CdZn5S6 (R3m) / vdW-DF2 / ΔE_f -0.92 eV atom⁻¹
BaPtZnGe₂ (I-4m2) / r2SCAN+SOC / ΔE_f -0.58 eV atom⁻¹
InAlO3 (Pmn21) / HSE06 hybrid DFT / ΔE_f -2.13 eV atom⁻¹
Fr₃CsBr₄Cl₄ (Amm2) / HSE06 hybrid DFT / ΔE_f -1.42 eV atom⁻¹
AlHfZn₄ (P6/mmm) / rev-vdW-DF2 (remark: doubtful: it includes the strain energy of another functional's geometry) / ΔE_f -0.16 eV atom⁻¹
GaNbO₄ (I-4) / DFT (PBEsol) / ΔE_f -2.34 eV atom⁻¹
RbKLi₂Se₂ (P4mm) / WC / ΔE_f -1.21 eV atom⁻¹
TiPt₂Ni (I4/mmm) / rev-vdW-DF2 / ΔE_f -0.78 eV atom⁻¹
In₂Ga₃P₄As (R3m) / r2SCAN+D4 (remark: doubtful: it includes the strain energy of another functional's geometry) / ΔE_f -0.39 eV atom⁻¹
Si5GeP8 (R-3m) / DFT (PBEsol) / ΔE_f 0.00 eV atom⁻¹
Cd₃Hg₂Se₂Te₃ (R3m) / AM05 / ΔE_f -0.35 eV atom⁻¹
Pt2Ag2Zn (I4/mmm) / r2SCAN meta-GGA / ΔE_f -0.28 eV atom⁻¹
Hf₂VAu (P4/mmm) / TPSS / ΔE_f -0.23 eV atom⁻¹
CaGa₆ (P4/mmm) / r2SCAN+SOC / ΔE_f -0.29 eV atom⁻¹
NaAuH₂ (R-3m) / HSE06 hybrid DFT / ΔE_f -0.20 eV atom⁻¹
ZrTiPt2Si2 (P-4m2) / DFT (PBEsol) / ΔE_f -1.01 eV atom⁻¹
NiWF₆ (R-3) / HSE06 hybrid DFT / ΔE_f -2.49 eV atom⁻¹
Ta3C2 (P4/mbm) / r2SCAN meta-GGA / ΔE_f -0.23 eV atom⁻¹
VMnZn (I4mm) / LAK (remark: doubtful: it includes the strain energy of another functional's geometry) / ΔE_f 0.24 eV atom⁻¹
LaC8 (P6/mmm) / DFT (PBEsol) / ΔE_f -0.11 eV atom⁻¹
KSc₂F₇ (Cmmm) / MS-PBEl (remark: doubtful: it includes the strain energy of another functional's geometry) / ΔE_f -3.69 eV atom⁻¹
YHBr₂ (P6₃/mmc) / r2SCAN+D3(BJ) / ΔE_f -1.92 eV atom⁻¹
SrSnO₂ (Pmmn) / WC / ΔE_f -2.09 eV atom⁻¹
CsKRb2Te2 (P-3m1) / r2SCAN meta-GGA / ΔE_f -1.18 eV atom⁻¹
RbCsMgCl4 (I4mm) / HSE06 hybrid DFT (remark: doubtful: it includes the strain energy of another functional's geometry) / ΔE_f -2.09 eV atom⁻¹
HfAuAl (P-62m) / PET-OMat-S (machine-learned potential) / ΔE_f -0.58 eV atom⁻¹
CuSn2 (Fm-3m) / DFT (PBEsol) / ΔE_f -0.01 eV atom⁻¹
NaScS₂ (R3m) / MS2 (remark: doubtful: it includes the strain energy of another functional's geometry) / ΔE_f -1.88 eV atom⁻¹
ordered InAs₀.₈Sb₀.₂ (R3m) / r2SCAN meta-GGA / ΔE_f -0.34 eV atom⁻¹
SrCa₃Au₄P₄ (C2/m) / PET-OMat-S (machine-learned potential) / ΔE_f -0.90 eV atom⁻¹
Cd₅STe₂Se₂ (P1) / HSE06 hybrid DFT / ΔE_f -0.69 eV atom⁻¹
ZrNb₃S₈ (P-3m1) / rev-vdW-DF2 (remark: doubtful: it includes the strain energy of another functional's geometry) / ΔE_f -1.29 eV atom⁻¹